First-principles data

At the DFT-r2SCAN level, a neutral Sc vacancy (13-fold site) in MgSc3Au2 in P4/mmm (54-atom cell, from the pure elements) shows a formation energy of 1.38 eV.